Formula  System  Theory  Remark  Ionization energy [eV]
As2Te3  isolated sheet, under an in-plane biaxial strain of +1.2%  PBE+D3(BJ)  -  4.8
GeBi2SeTe3  isolated sheet  DFT-PBEsol  doubtful  5.8
TiSeTe  isolated sheet  RPBE  doubtful  5.3
HfSe2  isolated sheet, under an in-plane biaxial strain of +4%  DFT-PBE  -  5.9
Sn2Ge2SeTe3  isolated sheet, under an in-plane biaxial strain of -0.8%  rev-vdW-DF2  doubtful  4.0
HfTiS2Se2  isolated sheet, under an in-plane biaxial strain of +0.8%  DFT-r2SCAN  -  6.0
Pb3GeSSe2Te  isolated sheet, +1.5% uniaxial strain along the shortest lattice vector  HSEsol  doubtful  5.0
Sn3GeS4  isolated sheet  r²SCAN+rVV10  doubtful  4.8
GaSe  sheet  PBE+D3(BJ)  -  5.9
Bi3SbS3Te3  sheet  PBE+D3  doubtful  5.5
BAs  isolated sheet  HSE06@PBE  -  5.1
GeSb2Se2Te2  isolated sheet, under an in-plane biaxial strain of +3.6%  HSE06@PBE  doubtful: the step to a band edge, which was taken from another method's bands, may not hold here  6.3
GeTe  isolated sheet  DFT-r2SCAN  -  4.3
InSe  isolated sheet  DFT-PBEsol  -  5.4
SnO  isolated sheet  DFT-PBEsol  -  5.5
Sn3Ge5S3Se5  sheet  DFT-PBEsol  doubtful  4.8